Computed values

When a sheet of GaTe (+2% biaxial strain in its plane) is calculated with PBEsol, the ionization potential is 5.29 eV.